First-principles data

LDA run on rock-salt InN (#225), (0 0 1) face, 9.3 Å thick layer (remark: doubtful) finished: N(E) within ~0.2 eV of EF = 0.072 states/eV per atom
r2SCAN run on B11 CuTi, (1 0 1) face, 13.8 Å thick layer finished: N(E) within ~0.2 eV of EF = 0.711 states/eV per atom
PBEsol run on MgAg (R-3m), (10-10) surface, 5.2 Å film (remark: doubtful) finished: N(E) within ~0.2 eV of EF = 0.430 states/eV per atom
PBEsol+SOC run on WNb (#65), (0 1 0) face, 11.4 Å thick layer finished: N(E) within ~0.2 eV of EF = 0.862 states/eV per atom